NaKSO4 [P31c] by r²SCAN → magnetic moment 0.00 μB/atom
ScAuSi [P-6m2] by r2SCAN+rVV10 → magnetic moment 0.00 μB/atom
LiAsO2 [P2/c] by r²SCAN → magnetic moment 0.00 μB/atom
BeCO3 [C222_1] by r²SCAN → magnetic moment 0.00 μB/atom
PuCsCl6 [Pmmn] by r²SCAN (remark: the magnetic order is undecided) → magnetic moment 0.00 μB/atom
Cs2YGaBr6 [R-3] by r2SCAN+rVV10 → magnetic moment 0.00 μB/atom
TiBrCl2 [Cmcm] by r2SCAN+U+rVV10 → magnetic moment 0.00 μB/atom
Be4MoTiC4 [P6_3/mmc] by r²SCAN → magnetic moment 0.00 μB/atom
Ir15Ta3B2 [Cm] by PBE → magnetic moment 0.00 μB/atom
WCu2S7 [P2_1] by r2SCAN+rVV10 → magnetic moment 0.00 μB/atom
SrGeN2 [I-42d] by r²SCAN → magnetic moment 0.00 μB/atom
C14 Laves phase TiFe2 [P63/mmc] by r²SCAN → magnetic moment 1.14 μB/atom
Li2NaSb [Fm-3m] by r2SCANh → magnetic moment 0.00 μB/atom
ScNiAl [Pnma] by r²SCAN → magnetic moment 0.00 μB/atom
double perovskite TaYBa2O6 [Fm-3m] by HSE06 → magnetic moment 0.00 μB/atom
Ni4ScSi [Cmmm] by r²SCAN → magnetic moment 0.00 μB/atom